- CoZnTe2 [P-3m1], +0.75% uniaxial strain along [11-20]: PET-OMat-S (machine-learned potential) V/N 20.6 A^3/atom
- MoSSe [P3m1, no. 156]: DFT-LDA V/N 17.9 A^3/atom
- ordered Nb$_{0.8}$Ta$_{0.2}$N [I4/mmm, no. 139]: PET-OMat-S (machine-learned potential) V/N 11.0 A^3/atom
- intermetallic Au$_{4}$PbBi [F$\bar{4}$3m, no. 216]: DFT (PBE) V/N 22.3 A^3/atom
- CSiO$_{4}$ [Imm2, no. 44], at 7.5 gigapascals: DFT (r2SCAN) V/N 11.5 A^3/atom
- ZrTiNb4N6 [C2], at 3 GPa: DFT (PBEsol) V/N 10.4 A^3/atom
- lead hafnium titanium oxide Pb$_{2}$HfTiO$_{6}$ [P4/mmm, no. 123]: DFT (PBEsol) V/N 13.0 A^3/atom
- titanium molybdenum nitride TiMoN$_{2}$ [R$\bar{3}$m, no. 166]: PET-OMAD-S (machine-learned potential) V/N 9.6 A^3/atom